{"formula": "clathrate-I Ge15P8Te4", "xc": "r²SCAN+rVV10", "ΔHf [eV per atom]": 0.0}
{"formula": "Rh3SnGe2", "sg": "P6/mmm", "xc": "LDA", "ΔHf [eV per atom]": -0.5}
{"formula": "tetragonal MgZnO2", "sg": "P4/mmm", "xc": "HSE06", "ΔHf [eV per atom]": -2.1}
{"formula": "rhombohedral Li3Hf7Ir7Cu3Ga3Sb4", "sg": "R3", "xc": "r²SCAN", "ΔHf [eV per atom]": -0.7}
{"formula": "K3Bi3HfS8", "sg": "R-3m", "xc": "r²SCAN+rVV10", "ΔHf [eV per atom]": -1.1}
{"formula": "orthorhombic AlAsS3", "sg": "Cmc21", "xc": "rev-vdW-DF2", "ΔHf [eV per atom]": -0.6}
{"formula": "orthorhombic RhIrB2", "sg": "Pmma", "xc": "r²SCAN", "ΔHf [eV per atom]": -0.3}
{"formula": "CuInSe2", "sg": "P4/m", "xc": "r²SCAN+rVV10", "ΔHf [eV per atom]": -0.4, "experiment": "CuInSe2 (I-42d): formation enthalpy = -200 kJ/mol"}
{"formula": "MoAlSi", "sg": "Fdd2", "xc": "r²SCAN", "ΔHf [eV per atom]": -0.4}
{"formula": "monoclinic Bi6RhThO8(NO3)8", "sg": "Cm", "xc": "r²SCAN+rVV10", "ΔHf [eV per atom]": -0.9}
{"formula": "monoclinic Li3Ca2AlAs2Se2", "sg": "P2/m", "xc": "r²SCAN+rVV10", "ΔHf [eV per atom]": -1.4}
{"formula": "trigonal BiAl(BO3)2", "sg": "P-31c", "xc": "r²SCAN", "ΔHf [eV per atom]": -2.5}
{"formula": "W2Re2O13", "sg": "C2", "xc": "r²SCAN+U+rVV10", "ΔHf [eV per atom]": -1.9}
{"formula": "Bi24V2O41", "sg": "C2", "xc": "r²SCAN", "ΔHf [eV per atom]": -1.4}
{"formula": "Ta2Fe3Si", "sg": "P63/mmc", "xc": "r²SCAN", "ΔHf [eV per atom]": -0.4}
{"formula": "tetragonal TaCuGa2", "sg": "P4/mmm", "xc": "r²SCAN", "ΔHf [eV per atom]": -0.2}
{"formula": "monoclinic Ca2Al2SiO7", "sg": "Cc", "xc": "r²SCAN", "ΔHf [eV per atom]": -3.3, "experiment": "Ca2Al2SiO7 (gehlenite, P-421m): formation enthalpy = -4007.6 kJ/mol (single crystal, Al/Si disordered)"}
{"formula": "2H-WSe2", "sg": "P63/mmc", "xc": "r²SCAN+rVV10", "ΔHf [eV per atom]": -0.6, "experiment": "formation enthalpy = -185.3 kJ/mol (298 K)"}
{"formula": "monoclinic Ga2BAs3", "sg": "Cc", "xc": "r²SCAN", "ΔHf [eV per atom]": -0.2}
{"formula": "tetragonal Zn2TeO4F2", "sg": "P42/mnm", "xc": "r²SCAN", "ΔHf [eV per atom]": -1.6}
{"formula": "tetragonal LaSc3Ge2", "sg": "P4/nmm", "xc": "r²SCAN", "ΔHf [eV per atom]": -0.8}
{"formula": "monoclinic CsTi3O6", "sg": "C2/m", "xc": "PBEsol", "ΔHf [eV per atom]": -2.9}
{"formula": "YRhIn", "sg": "P-62m", "xc": "r²SCAN", "ΔHf [eV per atom]": -0.8}
{"formula": "hexagonal MoSeS", "sg": "P-6m2", "xc": "r²SCAN", "ΔHf [eV per atom]": -0.8}
{"formula": "Sr4CrO6", "sg": "R-3c", "xc": "r²SCAN", "ΔHf [eV per atom]": -2.8}
{"formula": "monoclinic LiAg3O4", "sg": "P2/m", "xc": "r²SCAN", "ΔHf [eV per atom]": -0.5}
{"formula": "In4SbAs3", "sg": "Pmn21", "xc": "HSE06", "ΔHf [eV per atom]": -0.3}
{"formula": "ScAu3Zn2", "sg": "P-3m1", "xc": "r²SCAN", "ΔHf [eV per atom]": -0.5}
{"formula": "triclinic Ga23SbB8N32", "sg": "P1", "xc": "HSE06", "ΔHf [eV per atom]": -0.5}
{"formula": "ScCr6Te8", "sg": "P-3m1", "xc": "r²SCAN+rVV10", "ΔHf [eV per atom]": -0.6}
{"formula": "orthorhombic YP3O9", "sg": "C2221", "xc": "r²SCAN", "ΔHf [eV per atom]": -2.7}
{"formula": "rhombohedral TlGaF6", "sg": "R-3", "xc": "r²SCAN+rVV10", "ΔHf [eV per atom]": -2.5}